Crystal  Space group  System  Method  Remark  Mean Fermi velocity vF [×10⁵ m/s]
La3PbC  Pm-3m  r2SCAN structure  LAK  -  4.49
Ir1 La1 Si1  P2_13, no. 198  relaxed using the r2SCAN functional  DFT-r2SCAN  -  4.39
Ni2NbSn  Fm-3m  r2SCAN structure  r²SCAN+SOC  the lattice has imaginary phonons at 295 K in one or more functionals  4.75
Mg2 Tl1  P-62m, no. 189  relaxed using the r2SCAN functional  DFT-r2SCAN  -  9.42